Computed values

Calculations on AcSnBr [P4/nmm] with r2SCAN+rVV10 yield a crystallographic density D_x of 7.46 g/cm^3, an energy above the lowest-energy combination of other phases of 79 meV per atom, a cohesive energy of 4.37 eV per atom and a DOS at the Fermi level of 0.17 per eV per atom.

With PET-OMAD, anharmonic (SCPH) (on a structure that the potential relaxed and DFT didn't), we obtain for CsGeI3 [P63/mmc] (temperature: 300) a lowest static phonon frequency in the supercell at room temperature (SCPH, machine-learned potential) of 4 1/cm, a lowest static phonon frequency among unit-cell-doubling modes at room temperature from SCPH using a machine-learning interatomic potential of 4 1/cm, an anharmonicity measure σ^A at room temperature (SCPH, MLIP) of 0.43 and a SCPH phonon free energy at room temperature using a machine learning interatomic potential of -105.7 meV per atom.